DFT results

We ran r2SCAN+rVV10 on an isolated Mn atom on suspended defect-free graphene, strained 6% biaxially in tension (relaxed adsorption geometry) and found that its Bader charge of Mn is 0.68 e and its shortest Mn-C distance is 2.52 Å.
We ran DFT-HSE06 on Hf_Ga-H complex near the a-Al₂O₃/a-InGaZnO₄ interface (distance from interface 1 into the amorphous InGaZnO₄: 3.8 Å) (remark: one site in one model; includes a wider rearrangement of the stack; not checked against measurements) and found that its binding energy (positive if bound) relative to interstitial H 4.7 Å into the amorphous InGaZnO₄, Fermi level at the VBM of amorphous InGaZnO₄ is -0.19 eV, its Eb(H) referenced to H interstitial 4.7 Å inside a-InGaZnO₄, bound > 0, EF = midgap of a-InGaZnO₄ is -0.19 eV and its Eb (positive if bound) vs. interstitial H 4.7 Å into amorphous InGaZnO₄, EF at the conduction band minimum of amorphous InGaZnO₄ is -0.19 eV.
We ran r2SCAN on HSE06 geometries on a nearest-neighbor P_Si–Hᵢ pair in sinoite (disilicon dinitride oxide) (charge +1, spin 1/2, about C1 symmetry, nucleus: O with 2 Si at 1.62 Å, 2.44 Å from the atom with the most spin) (remark: this charge is never the stable one; in a test radical the isotropic part was over 25% off the all-electron value) and found that its isotropic part of the ¹⁷O hyperfine tensor is -18.9 MHz and its ¹⁷O anisotropic HFCC A_aniso (A∥ = A_iso + 2A_aniso) is -4.14 MHz.
When an atom of chlorine in place of silicon at the coincidence boundary between Si-terminated (111) CoSi₂ and N-terminated (0001) TaN of the WC structure type (areal solute density 1/0.86 nm⁻², commensurate 7:12 surface cells, θ = 10.9°, ε(TaN) = -2.2%, -2.2%) is calculated with DFT-PBEsol (remark: the same calculation in r2SCAN missed its lab check; an idealized interface, with no sites tried inside the TaN; a lower structure may exist; the clean interface may be only metastable; the conductor would break within itself first; the fracture surfaces are metastable), the change in ideal work of separation per segregant atom, Rice-Wang thermodynamic model, segregant on the CoSi₂ fracture surface (negative if embrittling) is -2.10 eV.
We ran rev-vdW-DF2 on adsorbed layer of O atoms on Al/Ni-terminated NiAl(110) (0.94 nm² surface supercell) (remark: not checked against measurements; the surface itself rearranges) and found that its mean formation energy per adsorbate at 10.7 per nm², against O₂(g) is -3.47 eV, its mean formation energy per adsorbate at 12.8 per nm², against O₂(g) is -3.41 eV and its mean formation energy per adsorbate at 13.8 per nm², against O₂(g) is -3.33 eV.
When Mo(CO)6 adsorbed on a full inhibitor layer of butanal (bound by butanal → C4H7O* + ½ H2; 5.9 per nm²) on bare Mo(110) surface (1.54 nm² surface unit cell) is calculated with transition-state theory on optB88-vdW//r2SCAN+rVV10 (remark: not checked against measurements; with estimated vibrations), the Arrhenius activation energy for molecular desorption (250 °C) is 0.49 eV, the 150 °C rate constant for desorption as the intact molecule, as log10(k/s⁻¹) is 10.6, the 250 °C rate constant for desorption as the intact molecule, as log10(k/s⁻¹) is 11.7 and the 350 °C rate constant for desorption as the intact molecule, as log10(k/s⁻¹) is 12.4.
When the gas-phase dissociation GeMeF⁻ → GeMe + F⁻ is calculated with ωB97M-V//ωB97X-D3(BJ) (remark: not checked against measurements), the ΔE of dissociation at 0 K is 2.70 eV.
We ran optB86b-vdW on r2SCAN geometries on W diffusion via vacancies in pentatitanium trisilicide in P6₃/mcm, hexagonal (replacing titanium, paired with a vacancy on the Ti sublattice, rich limits from elemental solids or vacancy formation energy falling to zero, secondary compounds ignored) (remark: the same calculation in r2SCAN missed its lab check; diffusion in real samples may be far faster) and found that its diffusion activation energy at the equilibrium vacancy concentration under Ti-rich conditions is 5.82 eV and its diffusion activation energy at the equilibrium vacancy concentration under Si-rich conditions is 4.58 eV.